Simulation summary

Task: estimate the DD-r2SCAN result for the complex formed by a native C interstitial and Al on the Si site in 4H-silicon carbide in P6$_3$mc (most stable configuration of each charge state) (remark: not checked against measurements).
Answer: charge-state +1 relaxation volume, Fermi level pinned to the valence band edge 13.9 Å^3, relaxation volume for q = +1, E$_F$ at the CBM 14.4 Å^3, linear strain dependence of the formation energy under in-plane biaxial tension on (001), defect charge +1, Fermi level pinned at the valence band edge -319 meV/%, strain sensitivity of the defect formation energy under [100] uniaxial tensile stress, signed minimum over orientations (q = +1, Fermi level at VBM) -132 meV/% and max. dE_f/dε over orientations (uniaxial stress ∥ [100], tensile ε > 0, q = +1, E$_F$ = E$_{VBM}$) -125 meV/%

Task: estimate the DFT (r2SCAN) result for an O atom (bonded to 1 In, 1 Ga and 1 Zn at 1.79 to 2.14 Å) in amorphous multicomponent oxide with In, Ga and Zn cations in a mole ratio of 2:1:2 (no defects, quench #7) (remark: such values missed their lab check; a learned potential made the glass; the sign means little, as η is near 1).
Answer: ¹⁷O quadrupole coupling C_Q (eQV_zz/h) 4.18 MHz and EFG tensor asymmetry 0.92

Task: estimate the r2SCAN molecular dynamics result for the Ga primary knock-on atom (PKA) in gallium nitride in P6$_3$mc (hexagonal wurtzite lattice, struck atom bound to 4 nitrogen atoms, cell of 192 atoms at 0 K, a single 29.7 eV recoil in the [0.91 -0.22 -0.69 -1] direction, 48° from heading straight for a bonded atom, initial line of flight missing the nitrogen atom 4.5 Å ahead by 0.9 Å).
Answer: primary knock-on atom (PKA) kinetic energy E$_k$ at a simulation time of 652.6 fs 0.02 eV

Task: estimate the hybrid DFT (HSE06) result for a Cl interstitial in zircon (ZrSiO$_4$) (remark: a lower state may be missing; the host's gap may be too narrow; this method missed its lab check).
Answer: (+4/+3) thermodynamic transition level above the valence band edge 0.47 eV, (+4/+3) thermodynamic transition level below the conduction band edge 5.98 eV, (+3/+1) thermodynamic transition level above the valence band edge 1.67 eV, (+3/+1) thermodynamic transition level below the conduction band edge 4.79 eV, (+1/-1) thermodynamic transition level above the valence band edge 2.60 eV and (+1/-1) thermodynamic transition level below the conduction band edge 3.86 eV

Q: What does r2SCAN+rVV10 on r2SCAN geometries give for (111) cleavage with Si replacing Co atoms at the fracture plane in cobalt disilicide in Fm$\bar{3}$m (fluorite (C1) lattice, Si areal density 2.05 nm⁻², i.e. 1 Si per 4 in-plane primitive cells, charge-neutral supercell, cut between planes spaced 1.53 Å, both fracture surfaces Si-terminated) (remark: not checked against measurements)?
A: The change in relaxed ideal work of fracture per Si atom (energy at the new surface minus that in the bulk, negative if embrittling) is -0.94 eV, the relative change in relaxed W$_{sep}$ vs. the pure crystal is -8.0 % and the Griffith work of fracture after relaxation (both fracture surfaces together) is 3.53 J/m^2.

Q: What does DFT (r2SCAN) give for interstitial La in a-SiCN:H with 21 at.% H (charge state +2, ground-state site in each structural model, averaged over models) (remark: the glass is a bond-switching model; the guest binds to a flaw of the glass in some cells; charge or spin leaves the guest in some cells)?
A: The net atomic charge of La from Bader analysis is 1.99 e and the total magnetic moment is 1 μ_B.

Task: estimate the r2SCAN on r2SCAN+rVV10 geometries result for a C atom (in C10H26MoN3O; bonded to N and 3 C; one of 2 alike) of the adsorbed product of the step O-Mo(NtBu)2(NMe2)* + H2O → O-Mo(NtBu)(NHtBu)(NMe2)(OH)* (earlier: Mo(NtBu)2(NMe2)2 binds at O-H and loses NMe2 as HNMe2) on hydroxylated α-cristobalite SiO$_2$(101) (single silanols, 4.9 OH/nm²) (adsorbed at a surface density of 0.61 × 10¹⁴ per cm²) (remark: the product may have lower forms).
Answer: Bader effective charge of carbon in the ground state 0.41 e, final-state Bader charge of C, including the core-hole charge -0.69 e, increase in the adsorbate's Bader electron population with the core hole (an overestimate of the charge transfer) 0.10 and initial-state ΔBE(C 1s) range across like atoms (max − min) 0.27 eV

Task: estimate the HSE06//r2SCAN+rVV10 result for the removal of one surface atom as SiH2(g) on initially bare Si0.5Ge0.5(100), with buckled dimers (p(2×2)), after adsorbing 9.8 H per nm² (1.23 nm² cell) (remark: not checked against measurements; a rebuilt layer, which a real surface needn't reach; an upper bound; one random arrangement of the alloy).
Answer: energy required for removal at the least strongly held site found, any ligands being taken from the surface 4.16 eV